{"compound": "neodymium substituted on the hafnium site at the 180° domain wall on (010) in ferroelectric Pca2_1 Hf0.5Zr0.5O2", "system": "sign change of the tetragonal order parameter at a locally Pbca wall, polar sheets in register, layer-by-layer cation order along c, charge -1 defect at (x, y, z) = (0, 0, 0) of the nonpolar parent cell, one every 53 Å² of wall, O crosses the metal plane during wall migration", "method": "HSE06 on r2SCAN+rVV10 geometries", "remark": "not checked against measurements", "E_b of the pristine domain wall (same wall area) [eV]": 0.849}
{"compound": "hydroxylated m-HfO2(-111) (2.3 terminal OH nm⁻², 2.3 bridging OH nm⁻²)", "system": "reaction O-H* + MoCl5 → O-MoCl4* + HCl (first ligand exchange), A = 1.31 nm² per surface cell", "method": "r2SCAN+rVV10", "remark": "other bonds change too", "Mo-O bond length of the newly formed bond in the product [Å]": 1.89}